Simulation summary

- Ac1 Cs2 S4 Y1 (space group P2/m): r2SCAN+rVV10 conduction-band density-of-states effective mass 0.97 m0, effective density of states in the conduction band at 300 K 2.4e+19 cm⁻³, energy difference between the first and second conduction bands 0.00 eV, mh 1.3 m0, mh* (DOS) 2.0 m0, NV (300 K) 7.1e+19 cm⁻³
- Er1 I1 O6 Sr1 (space group P-31c): r2SCAN conduction-band density-of-states effective mass 0.68 m0, effective density of states in the conduction band at 300 K 1.4e+19 cm⁻³, energy difference between the first and second conduction bands 0.36 eV, mh 5.6 m0, mh* (DOS) 8.5 m0, NV (300 K) 6.2e+20 cm⁻³
- double perovskite Sr2LuBiO6: r2SCAN conduction-band density-of-states effective mass 0.62 m0, effective density of states in the conduction band at 300 K 1.2e+19 cm⁻³, energy difference between the first and second conduction bands 0.02 eV, mh 2.2 m0, mh* (DOS) 3.9 m0, NV (300 K) 1.9e+20 cm⁻³
- Cl2 Mn2 S1 (space group P-3m1): r2SCAN+rVV10 conduction-band density-of-states effective mass 6.0 m0, effective density of states in the conduction band at 300 K 3.7e+20 cm⁻³, energy difference from the first conduction band to the next with the same spin 1.03 eV, mh 1.8 m0, mh* (DOS) 3.9 m0, NV (300 K) 1.9e+20 cm⁻³
- C24H24MnN6O4 (space group P-1): r2SCAN+rVV10 conduction-band density-of-states effective mass 5.2 m0, effective density of states in the conduction band at 300 K 3e+20 cm⁻³, energy difference from the first conduction band to the next with the same spin 0.05 eV, mh* (DOS) 16 m0, NV (300 K) 1.6e+21 cm⁻³, ΔE to next VB (same spin) 0.12 eV
- Ag2Cr2VS6 (space group C2/m): r2SCAN conduction-band density-of-states effective mass 2.1 m0, effective density of states in the conduction band at 300 K 7.5e+19 cm⁻³, energy difference from the first conduction band to the next with the same spin 0.00 eV, energy distance to the bottom of the conduction band of opposite spin 0.54 eV, mh 2.4 m0, mh* (DOS) 3.3 m0
- Ge2 I2 Te1 (space group R-3m): r2SCAN+rVV10 conduction-band density-of-states effective mass 2.1 m0, effective density of states in the conduction band at 300 K 7.7e+19 cm⁻³, energy difference between the first and second conduction bands 0.00 eV, mh 0.38 m0, mh* (DOS) 0.40 m0, NV (300 K) 6.4e+18 cm⁻³
- Ag2 F6 Se1 (space group C2/m): r2SCAN conduction-band density-of-states effective mass 1.4 m0, effective density of states in the conduction band at 300 K 4.2e+19 cm⁻³, energy difference between the first and second conduction bands 0.77 eV, mh 1.8 m0, mh* (DOS) 2.0 m0, NV (300 K) 7.1e+19 cm⁻³
- NiP2O7 (space group C2): r2SCAN+U conduction-band density-of-states effective mass 22 m0, effective density of states in the conduction band at 300 K 2.6e+21 cm⁻³, energy difference from the first conduction band to the next with the same spin 0.03 eV, mh 5.4 m0, mh* (DOS) 6.6 m0, NV (300 K) 4.2e+20 cm⁻³
- BaAgCuS2 (space group Cmme): r2SCAN conduction-band density-of-states effective mass 1.2 m0, effective density of states in the conduction band at 300 K 3.2e+19 cm⁻³, energy difference between the first and second conduction bands 0.48 eV, mh 0.76 m0, mh* (DOS) 0.81 m0, NV (300 K) 1.8e+19 cm⁻³
- Ba2 F8 Np1 (space group C2/m): r2SCAN conduction-band density-of-states effective mass 25 m0, effective density of states in the conduction band at 300 K 3.1e+21 cm⁻³, energy difference from the first conduction band to the next with the same spin 0.14 eV, energy distance to the bottom of the conduction band of opposite spin 0.87 eV, mh 48 m0, mh* (DOS) 18 m0
- Ba1 Gd2 Ni1 O5 (space group Immm): r2SCAN+U conduction-band density-of-states effective mass 0.86 m0, effective density of states in the conduction band at 300 K 2e+19 cm⁻³, energy difference from the first conduction band to the next with the same spin 0.72 eV, mh 1.7 m0, mh* (DOS) 2.7 m0, NV (300 K) 1.1e+20 cm⁻³
- C16H16N4OS (space group P-1): r2SCAN+rVV10 conduction-band density-of-states effective mass 4.8 m0, effective density of states in the conduction band at 300 K 2.6e+20 cm⁻³, energy difference between the first and second conduction bands 0.01 eV, mh 11 m0, mh* (DOS) 11 m0, NV (300 K) 9.8e+20 cm⁻³
- elpasolite Cs2KBiF6: r2SCAN conduction-band density-of-states effective mass 4.8 m0, effective density of states in the conduction band at 300 K 2.6e+20 cm⁻³, energy difference between the first and second conduction bands 0.13 eV, mh 3.9 m0, mh* (DOS) 7.8 m0, NV (300 K) 5.5e+20 cm⁻³
- PTeCl9 (space group Ima2): r2SCAN+rVV10 conduction-band density-of-states effective mass 3.4 m0, effective density of states in the conduction band at 300 K 1.5e+20 cm⁻³, energy difference between the first and second conduction bands 0.02 eV, mh 1.8 m0, mh* (DOS) 2.4 m0, NV (300 K) 9.6e+19 cm⁻³
- Al2 Ca3 Sb4 (space group C2/c): r2SCAN+rVV10 conduction-band density-of-states effective mass 0.89 m0, effective density of states in the conduction band at 300 K 2.1e+19 cm⁻³, energy difference between the first and second conduction bands 0.03 eV, mh 0.26 m0, mh* (DOS) 0.28 m0, NV (300 K) 3.8e+18 cm⁻³